Simulation summary

When K₄ZnBeO₄ (I222, no. 23) is calculated with r²SCAN, of the electrons alone, at long wavelengths, the refr. index is 1.717 and the optical birefringence is 0.087. We ran HSE06+D3, of the electrons alone, at long wavelengths on Na₂PbHg₃Cl₁₂ (C2/m, no. 12) and found that its refr. index is 1.779 and its optical birefringence is 0.157.